Relaxed structures from a DFT study of these cases:
- the Mg-C pair (Mg on Ru's site and interstitial C) in Ru (P63/mmc); 96-site supercell
- Mg on Ru's site in Ru (P63/mmc); 96-site supercell
- interstitial C in Ru (P63/mmc); 96-site supercell

They can include metastable forms, forms that only their symmetry keeps from distorting, and reference structures, such as a clean host or a free molecule. Many lattices were held, and may come from another functional. Learned potentials proposed many of the starting structures, and made any amorphous part.

A supercell with Mg in place of Ru (1 Mg and 95 Ru atoms), relaxed in r2SCAN:
96
Lattice="10.8325 0 0 -5.4162 9.3812 0 0 0 12.8055" pbc="T T T"
Mg 0 1.564 1.067
Ru 2.743 1.566 1.067
Ru 5.416 1.557 1.067
Ru 8.089 1.566 1.067
Ru -1.374 3.938 1.067
Ru 1.374 3.938 1.067
Ru 4.057 3.906 1.067
Ru 6.776 3.906 1.067
Ru 0 6.248 1.067
Ru -2.703 6.257 1.067
Ru 2.703 6.257 1.067
Ru 5.416 6.26 1.067
Ru -4.047 8.567 1.067
Ru -1.359 8.603 1.067
Ru 1.359 8.603 1.067
Ru 4.047 8.567 1.067
Ru 1.366 0.775 3.246
Ru 4.063 0.783 3.206
Ru 6.77 0.783 3.206
Ru 9.467 0.775 3.246
Ru 0 3.141 3.246
Ru 2.703 3.124 3.195
Ru 5.416 3.127 3.203
Ru 8.13 3.124 3.195
Ru -1.356 5.472 3.206
Ru 1.356 5.472 3.206
Ru 4.062 5.472 3.203
Ru 6.77 5.472 3.203
Ru -2.709 7.816 3.206
Ru 0 7.818 3.201
Ru 2.709 7.816 3.206
Ru 5.416 7.824 3.195
Ru 0 1.564 5.329
Ru 2.716 1.566 5.341
Ru 5.416 1.564 5.339
Ru 8.117 1.566 5.341
Ru -1.36 3.914 5.341
Ru 1.36 3.914 5.341
Ru 4.059 3.907 5.333
Ru 6.773 3.907 5.333
Ru -2.709 6.254 5.339
Ru 0 6.254 5.333
Ru 2.709 6.254 5.339
Ru 5.416 6.258 5.333
Ru -4.061 8.591 5.341
Ru -1.354 8.599 5.333
Ru 1.354 8.599 5.333
Ru 4.061 8.591 5.341
Ru 1.355 0.781 7.47
Ru 4.065 0.781 7.47
Ru 6.768 0.781 7.47
Ru 9.478 0.781 7.47
Ru 0 3.128 7.47
Ru 2.707 3.126 7.47
Ru 5.416 3.128 7.47
Ru 8.126 3.126 7.47
Ru -1.355 5.475 7.47
Ru 1.355 5.475 7.47
Ru 4.063 5.472 7.47
Ru 6.77 5.472 7.47
Ru -2.706 7.816 7.47
Ru 0 7.818 7.47
Ru 2.706 7.816 7.47
Ru 5.416 7.819 7.47
Ru 0 1.564 9.611
Ru 2.716 1.566 9.599
Ru 5.416 1.564 9.6
Ru 8.117 1.566 9.599
Ru -1.36 3.914 9.599
Ru 1.36 3.914 9.599
Ru 4.059 3.907 9.607
Ru 6.773 3.907 9.607
Ru -2.709 6.254 9.6
Ru 0 6.254 9.607
Ru 2.709 6.254 9.6
Ru 5.416 6.258 9.607
Ru -4.061 8.591 9.599
Ru -1.354 8.599 9.607
Ru 1.354 8.599 9.607
Ru 4.061 8.591 9.599
Ru 1.366 0.775 11.693
Ru 4.063 0.783 11.734
Ru 6.77 0.783 11.734
Ru 9.467 0.775 11.693
Ru 0 3.141 11.693
Ru 2.703 3.124 11.744
Ru 5.416 3.127 11.737
Ru 8.13 3.124 11.744
Ru -1.356 5.472 11.734
Ru 1.356 5.472 11.734
Ru 4.062 5.472 11.737
Ru 6.77 5.472 11.737
Ru -2.709 7.816 11.734
Ru 0 7.818 11.739
Ru 2.709 7.816 11.734
Ru 5.416 7.824 11.744

A supercell with Mg in place of Ru and interstitial C (1 C, 1 Mg and 95 Ru atoms), relaxed in r2SCAN:
97
Lattice="10.8325 0 0 -5.4162 9.3812 0 0 0 12.8055" pbc="T T T"
Ru 5.416 1.55 1.067
Ru 2.765 1.585 1.086
Ru 8.067 1.585 1.086
Mg 0 1.685 1.142
Ru 4.056 3.905 1.068
Ru 6.776 3.905 1.068
Ru -1.382 3.952 1.069
Ru 1.382 3.952 1.069
Ru 0 6.249 1.071
Ru 5.416 6.225 1.093
Ru -2.701 6.252 1.065
Ru 2.701 6.252 1.065
Ru -3.99 8.555 1.101
Ru -1.367 8.598 1.068
Ru 1.367 8.598 1.068
Ru 3.99 8.555 1.101
Ru 4.065 0.783 3.212
Ru 6.768 0.783 3.212
Ru 2.702 3.129 3.199
Ru 5.416 3.125 3.199
Ru 8.13 3.129 3.199
Ru -1.357 5.475 3.211
Ru 1.357 5.475 3.211
Ru 4.059 5.467 3.209
Ru 6.773 5.467 3.209
Ru -2.702 7.812 3.227
Ru 0 7.821 3.202
Ru 2.702 7.812 3.227
Ru 5.416 7.824 3.22
Ru 1.373 0.781 3.258
Ru 9.46 0.781 3.258
Ru 0 3.161 3.273
Ru 0 1.567 5.326
Ru 2.717 1.571 5.344
Ru 5.416 1.566 5.338
Ru 8.115 1.571 5.344
Ru 4.062 3.907 5.331
Ru 6.771 3.907 5.331
Ru -2.707 6.255 5.34
Ru 0 6.258 5.334
Ru 2.707 6.255 5.34
Ru 5.416 6.255 5.332
Ru -4.061 8.594 5.347
Ru -1.351 8.601 5.338
Ru 1.351 8.601 5.338
Ru 4.061 8.594 5.347
Ru -1.364 3.92 5.353
Ru 1.364 3.92 5.353
Ru 1.355 0.784 7.47
Ru 4.068 0.781 7.467
Ru 6.764 0.781 7.467
Ru 9.477 0.784 7.47
Ru 0 3.134 7.47
Ru 2.708 3.132 7.461
Ru 5.416 3.128 7.47
Ru 8.125 3.132 7.461
Ru -1.353 5.478 7.472
Ru 1.354 5.478 7.472
Ru 4.06 5.468 7.462
Ru 6.773 5.468 7.462
Ru -2.702 7.815 7.47
Ru 0 7.82 7.47
Ru 2.702 7.815 7.47
Ru 5.416 7.818 7.466
Ru 0 1.574 9.59
Ru 2.724 1.577 9.57
Ru 5.416 1.56 9.599
Ru 8.109 1.577 9.57
Ru -1.364 3.915 9.596
Ru 1.364 3.915 9.596
Ru 4.056 3.908 9.603
Ru 6.777 3.908 9.603
Ru 5.416 6.234 9.562
Ru -2.708 6.25 9.593
Ru 0 6.257 9.609
Ru 2.708 6.25 9.593
Ru -4.057 8.592 9.58
Ru -1.349 8.598 9.602
Ru 1.349 8.598 9.602
Ru 4.057 8.592 9.58
Ru 1.437 0.829 11.695
Ru 4.053 0.783 11.731
Ru 6.779 0.783 11.731
Ru 9.396 0.829 11.695
Ru 2.702 3.114 11.74
Ru 5.416 3.123 11.732
Ru 8.131 3.114 11.74
Ru 0 3.168 11.691
Ru -1.358 5.472 11.731
Ru 1.358 5.472 11.731
Ru 4.066 5.468 11.738
Ru 6.766 5.468 11.738
Ru 5.416 7.691 11.694
Ru -2.679 7.798 11.717
Ru 0 7.822 11.738
Ru 2.679 7.798 11.717
C 5.416 9.332 12.745

A supercell with Mg in place of Ru and interstitial C (1 C, 1 Mg and 95 Ru atoms), relaxed in r2SCAN:
97
Lattice="10.8325 0 0 -5.4162 9.3812 0 0 0 12.8055" pbc="T T T"
Ru -1.461 3.881 1.028
Ru 1.461 3.881 1.028
Ru -2.739 6.281 1.048
Ru 0 6.349 1.025
Ru 2.739 6.281 1.048
Mg 0 1.554 1.052
Ru 2.75 1.574 1.065
Ru 5.416 1.559 1.064
Ru 8.082 1.574 1.065
Ru 4.059 3.905 1.066
Ru 6.774 3.905 1.066
Ru 5.416 6.262 1.067
Ru -4.046 8.576 1.069
Ru -1.352 8.598 1.067
Ru 1.352 8.598 1.067
Ru 4.046 8.576 1.069
C 0 4.67 2.117
Ru 4.061 0.78 3.207
Ru 6.772 0.78 3.207
Ru 2.732 3.106 3.214
Ru 5.416 3.128 3.205
Ru 8.1 3.106 3.214
Ru -1.436 5.518 3.245
Ru 1.436 5.518 3.245
Ru 4.057 5.478 3.204
Ru 6.776 5.478 3.204
Ru -2.709 7.809 3.208
Ru 0 7.847 3.221
Ru 2.709 7.809 3.208
Ru 5.416 7.823 3.2
Ru 1.364 0.779 3.252
Ru 9.468 0.779 3.252
Ru 0 3.043 3.266
Ru 2.717 1.563 5.345
Ru 5.416 1.563 5.336
Ru 8.115 1.563 5.345
Ru 4.064 3.904 5.339
Ru 6.768 3.904 5.339
Ru 5.416 6.254 5.336
Ru -4.058 8.59 5.345
Ru -1.355 8.6 5.339
Ru 1.355 8.6 5.339
Ru 4.058 8.59 5.345
Ru 0 1.542 5.361
Ru -1.368 3.903 5.36
Ru 1.368 3.903 5.36
Ru -2.722 6.257 5.367
Ru 0 6.261 5.351
Ru 2.722 6.257 5.367
Ru 1.357 0.777 7.477
Ru 4.066 0.779 7.469
Ru 6.766 0.779 7.469
Ru 9.475 0.777 7.477
Ru 0 3.123 7.469
Ru 2.712 3.121 7.471
Ru 5.416 3.125 7.469
Ru 8.121 3.121 7.471
Ru -1.357 5.475 7.472
Ru 1.357 5.475 7.472
Ru 4.065 5.471 7.474
Ru 6.767 5.471 7.474
Ru -2.707 7.815 7.473
Ru 0 7.818 7.47
Ru 2.707 7.815 7.473
Ru 5.416 7.818 7.471
Ru 0 1.561 9.61
Ru 2.718 1.564 9.591
Ru 5.416 1.565 9.601
Ru 8.115 1.564 9.591
Ru -1.364 3.913 9.593
Ru 1.364 3.913 9.593
Ru 4.063 3.907 9.602
Ru 6.769 3.907 9.602
Ru -2.713 6.256 9.601
Ru 0 6.256 9.602
Ru 2.713 6.256 9.601
Ru 5.416 6.259 9.607
Ru -4.062 8.591 9.6
Ru -1.355 8.6 9.602
Ru 1.355 8.6 9.602
Ru 4.062 8.591 9.6
Ru 1.367 0.777 11.69
Ru 4.061 0.782 11.73
Ru 6.771 0.782 11.73
Ru 9.466 0.777 11.69
Ru 0 3.139 11.671
Ru 2.716 3.115 11.712
Ru 5.416 3.13 11.732
Ru 8.116 3.115 11.712
Ru -1.363 5.478 11.715
Ru 1.363 5.478 11.715
Ru 4.067 5.477 11.732
Ru 6.765 5.477 11.732
Ru -2.713 7.824 11.728
Ru 0 7.83 11.709
Ru 2.713 7.824 11.728
Ru 5.416 7.827 11.748

A supercell with Mg in place of Ru and interstitial C (1 C, 1 Mg and 95 Ru atoms), relaxed in r2SCAN:
97
Lattice="10.8325 0 0 -5.4162 9.3812 0 0 0 12.8055" pbc="T T T"
Mg 0.03 1.581 1.112
Ru 2.744 1.566 1.069
Ru 5.405 1.564 1.092
Ru 8.094 1.582 1.088
Ru -1.373 3.938 1.071
Ru 1.374 3.939 1.069
Ru 4.058 3.906 1.07
Ru 6.774 3.912 1.074
Ru -0.002 6.245 1.072
Ru 2.703 6.245 1.092
Ru -2.704 6.256 1.062
Ru 5.42 6.256 1.074
Ru -4.046 8.569 1.071
Ru -1.363 8.602 1.072
Ru 1.353 8.599 1.082
Ru 4.063 8.564 1.088
Ru 4.06 0.784 3.209
Ru 6.77 0.785 3.206
Ru 9.467 0.775 3.249
Ru 2.702 3.124 3.195
Ru 5.414 3.129 3.207
Ru 8.132 3.128 3.197
Ru -1.356 5.473 3.206
Ru 1.355 5.469 3.209
Ru 4.063 5.469 3.207
Ru 6.774 5.474 3.205
Ru -2.708 7.816 3.206
Ru -0.001 7.817 3.2
Ru 2.71 7.816 3.206
Ru 5.421 7.824 3.197
Ru 1.372 0.77 3.255
Ru -0.002 3.148 3.255
Ru 0.004 1.566 5.322
Ru 2.718 1.569 5.345
Ru 5.413 1.568 5.338
Ru 8.118 1.571 5.343
Ru -1.358 3.919 5.344
Ru 1.364 3.915 5.345
Ru 4.059 3.907 5.334
Ru 6.77 3.911 5.329
Ru 2.71 6.25 5.338
Ru -2.707 6.255 5.341
Ru 0 6.253 5.33
Ru 5.419 6.253 5.329
Ru -4.056 8.591 5.344
Ru -1.355 8.6 5.33
Ru 1.352 8.598 5.333
Ru 4.065 8.59 5.343
Ru 6.759 0.784 7.449
Ru 9.486 0.786 7.448
Ru 8.127 3.143 7.43
Ru -0.011 7.812 7.442
Ru 2.704 7.807 7.449
Ru 5.431 7.812 7.43
Ru 1.359 0.783 7.464
Ru 4.061 0.782 7.465
Ru 0.003 3.131 7.464
Ru 2.707 3.127 7.473
Ru 5.413 3.132 7.466
Ru -1.351 5.475 7.469
Ru 1.353 5.471 7.465
Ru 4.065 5.467 7.466
Ru 6.768 5.471 7.466
Ru -2.704 7.82 7.469
Ru 0.024 1.578 9.594
Ru 2.714 1.563 9.601
Ru 5.386 1.581 9.581
Ru 8.119 1.671 9.551
Ru -1.369 3.908 9.602
Ru 1.356 3.914 9.601
Ru 4.06 3.907 9.605
Ru 6.778 3.907 9.603
Ru 2.708 6.219 9.581
Ru -2.71 6.253 9.596
Ru 0.001 6.264 9.606
Ru 5.419 6.262 9.603
Ru 4.153 8.541 9.551
Ru -4.071 8.587 9.602
Ru -1.345 8.595 9.606
Ru 1.27 8.551 9.565
C 8.161 0.021 10.66
Ru 1.355 0.771 11.695
Ru 4.064 0.787 11.735
Ru -0.009 3.134 11.695
Ru 2.702 3.124 11.746
Ru 5.413 3.12 11.737
Ru -1.354 5.472 11.732
Ru 1.36 5.472 11.735
Ru 4.055 5.473 11.737
Ru 6.767 5.47 11.738
Ru -2.708 7.818 11.732
Ru 6.687 0.829 11.768
Ru 9.538 0.816 11.796
Ru 8.127 3.161 11.762
Ru 2.707 7.722 11.768
Ru -0.027 7.802 11.756
Ru 5.447 7.803 11.762
